{"compound": "rutile phase of TiO₂", "system": "(101) epitaxial film at a biaxial misfit strain of +2%, P1 phase", "method": "r2SCAN+rVV10", "remark": "not checked against measurements; its symmetry isn't settled", "avg. bond distance for Ti [angstrom]": 1.959, "shortest Ti bond length [angstrom]": 1.885, "effective coordination number (ECoN) of Ti": 5.8, "maximum displacement d_max of Ti from its ideal site [angstrom]": 0.11, "maximum displacement d_max of O from its ideal site [angstrom]": 0.02}